Calculated properties

GLLB-SC run on Y3TlZnAs2P2 (Cmm2) (remark: doubtful) finished: hole mass (harmonic mean over directions) = 0.785 m_e
PBE+D3 run on In2AlGaS6 (R3) finished: hole mass (harmonic mean over directions) = 0.667 m_e, energy of mixing from InGaS3 and InAlS3 in the R32 structure = -0.896 meV/atom